Calculations on an F atom (bonded to Ge; accepting an H bond from O; one of 4 alike) of intact adsorbed GeF4 on hydroxylated α-Al2O3(0001), with 15.3 bridging OH per nm² (coverage 0.73 per nm²) with PBEsol ΔSCF on r²SCAN+rVV10 geometries (remark: not checked against measurements) yield a core-level F 1s binding-energy shift (relative to F bonded to Ge in gaseous GeF4) of -3.85 eV. Calculations on an F atom (bonded to Si of the surface) of reacted BF3 (split into BF2 (on O) and F (on Si)) on dried amorphous SiO2, with strained, exposed Si and 1.4 free OH per nm² (coverage 0.69 per nm²) with r²SCAN ΔSCF on r²SCAN+rVV10 geometries (remark: not checked against measurements; one small patch, and a learned potential made the glass; the surface is metastable, as it has a lower form; other products may be lower) yield a core-level F 1s binding-energy shift (relative to F bonded to B in gaseous BF3) of -2.07 eV, an initial-state part of the F 1s shift (relative to F bonded to B in gaseous BF3) of -0.66 eV and a final-state (screening) part of the F 1s shift (relative to F bonded to B in gaseous BF3) of -1.41 eV.